| Compound | Space group | System | Theory | Remark | Result |
|---|---|---|---|---|---|
| GeSi<sub>5</sub> | No. 13 | - | DFT (PBEsol) | - | a-axis length 5.478 Å; lattice parameter b 5.478 Å; lattice constant c 8.660 Å; ρ 2.870 g/cm^3; avg. NN distance r<sub>NN</sub> 2.363 Å; β angle of the conventional unit cell 108.4 degrees |
| MoRu<sub>2</sub>Ni | No. 123 | Au-on-Ru substitution (Au<sub>Ru</sub>), 1 of 16 replaced | DFT (r2SCAN) | - | a-axis length 3.818 Å; lattice constant c 3.661 Å; mean distance between the dopant and its 12 nearest neighbours 2.720 Å; relative change in volume per atom 0.911 % |
| CrAl | Pnma | Mo substituting for Cr (next to 8 Al and 6 Cr), 1 in 16 | DFT (PBEsol) | - | a-axis length 8.525 Å; lattice parameter b 4.131 Å; lattice constant c 5.799 Å; mean distance between the dopant and its 14 nearest neighbours 2.735 Å; relative change in volume per atom 1.222 % |
| Ba<sub>2</sub>MnO<sub>4</sub> | No. 139 | Cs-on-Ba substitution (Cs<sub>Ba</sub>), 1 of 10 replaced | DFT (r2SCAN) | not the ground state | a-axis length 3.933 Å; lattice constant c 13.38 Å; mean distance between the dopant and its 9 nearest neighbours 2.907 Å; relative change in volume per atom 1.091 % |
| SrBi<sub>2</sub>O<sub>4</sub> | No. 12 | Br-on-O substitution (Br<sub>O</sub>) (site 3 of 4), 1 of 16 replaced | r²SCAN+D3(BJ) | - | a-axis length 19.92 Å; lattice parameter b 4.298 Å; lattice constant c 6.419 Å; mean separation between the doped site and its nearest neighbour (NN) 2.914 Å; relative change in volume per atom 9.184 % |
| Ca<sub>2</sub>ZnNAs | No. 123 | Sn-on-As substitution (Sn<sub>As</sub>), 1 of 6 replaced | DFT (r2SCAN) | - | a-axis length 4.935 Å; lattice constant c 3.868 Å; mean distance between the dopant and its 12 nearest neighbours 3.304 Å; relative change in volume per atom 1.960 % |
| ZrTiPd | P4/mmm | - | DFT (r2SCAN) | - | a-axis length 3.189 Å; lattice constant c 10.63 Å |
| Ni<sub>2</sub>CuAl | No. 139 | - | DFT (r2SCAN) | - | a-axis length 3.743 Å; lattice constant c 6.425 Å |
| ordered Cs<sub>0.5</sub>Li<sub>0.5</sub>Cl | No. 129 | Br-on-Cl substitution (Br<sub>Cl</sub>) (6-fold site), 1 of 16 replaced | DFT (r2SCAN) | - | a-axis length 4.922 Å; lattice constant c 9.519 Å; mean separation between the doped site and its nearest neighbour (NN) 2.514 Å; relative change in volume per atom 1.014 % |
| MgAu<sub>6</sub> | No. 123 | - | DFT (r2SCAN) | - | a-axis length 4.016 Å; lattice constant c 8.134 Å |
| In8N3As5 | I-4m2 | - | DFT (r2SCAN) | - | a-axis length 8.057 Å; lattice constant c 11.36 Å |
| Ta<sub>3</sub>WRu<sub>2</sub> | No. 123 | - | DFT (r2SCAN) | - | a-axis length 3.189 Å; lattice constant c 9.498 Å; ρ 15.97 g/cm^3; avg. NN distance r<sub>NN</sub> 2.733 Å; shortest interatomic contact 2.722 Å |